Calculated properties

cubic SrTiO3 (Pm-3m), Sc on Sr's site, with the pure elements as reservoirs; HSE06 (remark: a hybrid suits this metal reservoir poorly; not checked against measurements); defect formation energy with EF halfway between the VBM and CBM: -1.20 eV; stable charge state q at midgap EF: 1 e; defect formation energy at the valence band maximum (q = +1): -2.87 eV
zinc blende SZn, Ti(Zn), each chemical potential set to the energy per atom of the pure element; HSE06 (remark: a hybrid suits this metal reservoir poorly; not checked against measurements); defect formation energy with EF halfway between the VBM and CBM: -0.47 eV; stable charge state q at midgap EF: 1 e; defect formation energy at the valence band maximum (q = +2): -2.77 eV; defect formation energy at the valence band maximum (q = +1): -2.16 eV; defect formation energy at the valence band maximum (q = 0): -0.28 eV
orthorhombic F3Y, Ca(Y), each chemical potential set to the energy per atom of the pure element; r²SCAN with HSE06 band edges (remark: not checked against measurements); defect formation energy with EF halfway between the VBM and CBM: 2.29 eV; stable charge state q at midgap EF: -1 e
Ga7AlAs8 (F-43m), Ti on Al's site, an ordered alloy, with the pure elements as reservoirs; HSE06 (remark: a hybrid suits this metal reservoir poorly; not checked against measurements); defect formation energy with EF halfway between the VBM and CBM: 0.67 eV; stable charge state q at midgap EF: 0.00 e; defect formation energy at the valence band maximum (q = +1): 0.33 eV; defect formation energy at the valence band maximum (q = 0): 0.67 eV; defect formation energy at the valence band maximum (q = -1): 1.92 eV